Calculated properties

formula  space group  method  remark  maximum zone-center phonon frequency (no LO-TO splitting) [1/cm]
Au2La3Mg3Pd  P-62m  PBEsol  without LO-TO splitting  253